We ran r²SCAN on Nb5AlSn2 [I4/mcm] and found that its imaginary part of the interband dielectric function at 3 eV is 16 and its imaginary part of the interband dielectric function at 5 eV is 7.8.
We ran r2SCAN+rVV10 on InSb2Te [P4/mmm] and found that its imaginary part of the interband dielectric function at 3 eV is 9.2 and its imaginary part of the interband dielectric function at 5 eV is 3.6.
When AuGaLa4N [Cmcm] is calculated with r²SCAN, the imaginary part of the interband dielectric function at 0.5 eV is 32, the imaginary part of the interband dielectric function at 0.75 eV is 28, the imaginary part of the interband dielectric function at 1 eV is 25, the imaginary part of the interband dielectric function at 1.25 eV is 28, the imaginary part of the interband dielectric function at 1.5 eV is 23 and the imaginary part of the interband dielectric function at 2 eV is 16.
We ran r²SCAN on HfTi2V [P4/mmm] and found that its imaginary part of the interband dielectric function at 0.5 eV is 64, its imaginary part of the interband dielectric function at 0.75 eV is 49, its imaginary part of the interband dielectric function at 1 eV is 31, its imaginary part of the interband dielectric function at 1.25 eV is 22, its imaginary part of the interband dielectric function at 1.5 eV is 21 and its imaginary part of the interband dielectric function at 2 eV is 16.
We ran r²SCAN on Sn3Sr2 [P4/mbm] and found that its imaginary part of the interband dielectric function at 0.5 eV is 39, its imaginary part of the interband dielectric function at 0.75 eV is 24, its imaginary part of the interband dielectric function at 1 eV is 20, its imaginary part of the interband dielectric function at 1.25 eV is 24, its imaginary part of the interband dielectric function at 1.5 eV is 25 and its imaginary part of the interband dielectric function at 2 eV is 17.
We ran r²SCAN on Ca3Ni2P3 [Cmcm] and found that its imaginary part of the interband dielectric function at 0.5 eV is 7.6, its imaginary part of the interband dielectric function at 0.75 eV is 13, its imaginary part of the interband dielectric function at 1 eV is 13, its imaginary part of the interband dielectric function at 1.25 eV is 13, its imaginary part of the interband dielectric function at 1.5 eV is 9.5 and its imaginary part of the interband dielectric function at 2 eV is 12.
When Pd8Se2Te [C2/m] is calculated with r²SCAN, the imaginary part of the interband dielectric function at 3 eV is 11 and the imaginary part of the interband dielectric function at 5 eV is 6.0.
We ran r²SCAN on InIrZr6 [R-3] and found that its imaginary part of the interband dielectric function at 3 eV is 14 and its imaginary part of the interband dielectric function at 5 eV is 9.4.
When C2CuSnTi4 [P-6m2] is calculated with r²SCAN, the imaginary part of the interband dielectric function at 3 eV is 16 and the imaginary part of the interband dielectric function at 5 eV is 11.
We ran r²SCAN on Ag3La2 [Fdd2] and found that its imaginary part of the interband dielectric function at 3 eV is 6.4 and its imaginary part of the interband dielectric function at 5 eV is 5.3.
When SrPdGaSn [R3m] is calculated with r²SCAN, the imaginary part of the interband dielectric function at 3 eV is 8.8 and the imaginary part of the interband dielectric function at 5 eV is 5.3.
When Pt5SiTi [P4/mmm] is calculated with r²SCAN, the imaginary part of the interband dielectric function at 0.5 eV is 10, the imaginary part of the interband dielectric function at 0.75 eV is 15, the imaginary part of the interband dielectric function at 1 eV is 21, the imaginary part of the interband dielectric function at 1.25 eV is 29, the imaginary part of the interband dielectric function at 1.5 eV is 39 and the imaginary part of the interband dielectric function at 2 eV is 33.
When MgRhGa2 [P21/c] is calculated with r²SCAN, the imaginary part of the interband dielectric function at 0.5 eV is 67, the imaginary part of the interband dielectric function at 0.75 eV is 39, the imaginary part of the interband dielectric function at 1 eV is 33, the imaginary part of the interband dielectric function at 1.25 eV is 28, the imaginary part of the interband dielectric function at 1.5 eV is 21 and the imaginary part of the interband dielectric function at 2 eV is 23.
When YCoIn5 [P4/mmm] is calculated with r²SCAN, the imaginary part of the interband dielectric function at 3 eV is 16 and the imaginary part of the interband dielectric function at 5 eV is 7.7.
When Ag2Al3 [P1] is calculated with r²SCAN, the imaginary part of the interband dielectric function at 3 eV is 11 and the imaginary part of the interband dielectric function at 5 eV is 3.0.
When PdPrSn [Pnma] is calculated with r²SCAN, the imaginary part of the interband dielectric function at 3 eV is 10 and the imaginary part of the interband dielectric function at 5 eV is 7.4.
We ran r2SCAN+rVV10 on NaTe2V [C2/m] and found that its imaginary part of the interband dielectric function at 3 eV is 6.7 and its imaginary part of the interband dielectric function at 5 eV is 6.1.
We ran r²SCAN on RhSiSr2 [Amm2] and found that its imaginary part of the interband dielectric function at 3 eV is 6.2 and its imaginary part of the interband dielectric function at 5 eV is 4.1.
When CaCu2GeSi [I4mm] is calculated with r²SCAN, the imaginary part of the interband dielectric function at 3 eV is 13 and the imaginary part of the interband dielectric function at 5 eV is 7.4.
We ran r²SCAN on HfRuScZn [P4mm] and found that its imaginary part of the interband dielectric function at 3 eV is 12 and its imaginary part of the interband dielectric function at 5 eV is 11.
When BPdRh [C2/m] is calculated with r²SCAN, the imaginary part of the interband dielectric function at 3 eV is 12 and the imaginary part of the interband dielectric function at 5 eV is 6.5.
When Pd3Y [I4/mmm] is calculated with r²SCAN, the imaginary part of the interband dielectric function at 3 eV is 19 and the imaginary part of the interband dielectric function at 5 eV is 8.8.
When FeV5W4 [P4/mmm] is calculated with r²SCAN, the imaginary part of the interband dielectric function at 0.5 eV is 88, the imaginary part of the interband dielectric function at 0.75 eV is 54, the imaginary part of the interband dielectric function at 1 eV is 44, the imaginary part of the interband dielectric function at 1.25 eV is 40, the imaginary part of the interband dielectric function at 1.5 eV is 30 and the imaginary part of the interband dielectric function at 2 eV is 25.
We ran r²SCAN on Ca2YAu2 [P4/mbm] and found that its imaginary part of the interband dielectric function at 0.5 eV is 60, its imaginary part of the interband dielectric function at 0.75 eV is 46, its imaginary part of the interband dielectric function at 1 eV is 37, its imaginary part of the interband dielectric function at 1.25 eV is 31, its imaginary part of the interband dielectric function at 1.5 eV is 27 and its imaginary part of the interband dielectric function at 2 eV is 13.
We ran r²SCAN on AuCa3Pt8 [R3m] and found that its imaginary part of the interband dielectric function at 0.5 eV is 69, its imaginary part of the interband dielectric function at 0.75 eV is 54, its imaginary part of the interband dielectric function at 1 eV is 32, its imaginary part of the interband dielectric function at 1.25 eV is 37, its imaginary part of the interband dielectric function at 1.5 eV is 30 and its imaginary part of the interband dielectric function at 2 eV is 19.
We ran r²SCAN on Hf2Pd3Cu3 [R32] and found that its imaginary part of the interband dielectric function at 0.5 eV is 22, its imaginary part of the interband dielectric function at 0.75 eV is 11, its imaginary part of the interband dielectric function at 1 eV is 4.0, its imaginary part of the interband dielectric function at 1.25 eV is 5.2, its imaginary part of the interband dielectric function at 1.5 eV is 15 and its imaginary part of the interband dielectric function at 2 eV is 27.
We ran r²SCAN on CuSrZn2 [R3m] and found that its imaginary part of the interband dielectric function at 3 eV is 3.3 and its imaginary part of the interband dielectric function at 5 eV is 4.6.
When AuIn2Na3 [Fd-3m] is calculated with r²SCAN, the imaginary part of the interband dielectric function at 3 eV is 11 and the imaginary part of the interband dielectric function at 5 eV is 2.3.
We ran r²SCAN on N2SSc4Si [P-6m2] and found that its imaginary part of the interband dielectric function at 0.5 eV is 12, its imaginary part of the interband dielectric function at 0.75 eV is 17, its imaginary part of the interband dielectric function at 1 eV is 20, its imaginary part of the interband dielectric function at 1.25 eV is 34, its imaginary part of the interband dielectric function at 1.5 eV is 16 and its imaginary part of the interband dielectric function at 2 eV is 8.7.
When β-YAl3 [R-3m] is calculated with r²SCAN, the imaginary part of the interband dielectric function at 3 eV is 19 and the imaginary part of the interband dielectric function at 5 eV is 7.6.
When AgCuZn2 [P4/mmm] is calculated with r²SCAN, the imaginary part of the interband dielectric function at 0.5 eV is 12, the imaginary part of the interband dielectric function at 0.75 eV is 2.4, the imaginary part of the interband dielectric function at 1 eV is 0.90, the imaginary part of the interband dielectric function at 1.25 eV is 0.46, the imaginary part of the interband dielectric function at 1.5 eV is 0.43 and the imaginary part of the interband dielectric function at 2 eV is 8.0.
When BiNiSe [P213] is calculated with r²SCAN, the imaginary part of the interband dielectric function at 0.5 eV is 69, the imaginary part of the interband dielectric function at 0.75 eV is 23, the imaginary part of the interband dielectric function at 1 eV is 22, the imaginary part of the interband dielectric function at 1.25 eV is 36, the imaginary part of the interband dielectric function at 1.5 eV is 27 and the imaginary part of the interband dielectric function at 2 eV is 21.